When the vapor-phase conversion of MoHCl<sub>4</sub> and AlH<sub>3</sub> into MoH<sub>2</sub>Cl<sub>3</sub> and AlH<sub>2</sub>Cl by exchange of ligands is calculated with r2SCAN-D4//ωB97X-D3(BJ) (remark: not checked against measurements), the ΔH<sub>r</sub>(T = 298 K) is -100.9 kJ mol⁻¹. When the vapor-phase conversion of WH(O)Cl<sub>3</sub> and BH<sub>3</sub> into WH<sub>2</sub>(O)Cl<sub>2</sub> and BH<sub>2</sub>Cl by exchange of ligands is calculated with PW6B95-D3(BJ)//ωB97X-D3(BJ) (remark: not checked against measurements), the ΔH<sub>r</sub>(T = 298 K) is -26.6 kJ mol⁻¹. We ran PBE0-D3(BJ)//ωB97X-D3(BJ) on the gas-phase reaction MoCl<sub>2</sub>I<sub>2</sub> + HI → MoClI<sub>3</sub> + HCl (remark: the same calculation in ωB97M-V missed its lab check on transition metals' reaction enthalpies) and found that its ΔH<sub>r</sub>(T = 298 K) is -10.8 kJ mol⁻¹. When the gas-phase abstraction TaH3Cp2 + Br → TaH2Cp2 + HBr is calculated with PBE0-D3(BJ)//ωB97X-D3(BJ) (remark: the same calculation in ωB97M-V missed its lab check on transition metals' reaction enthalpies; strong spin-orbit coupling is left out), the ΔH<sub>r</sub>(T = 298 K) is -102.2 kJ mol⁻¹.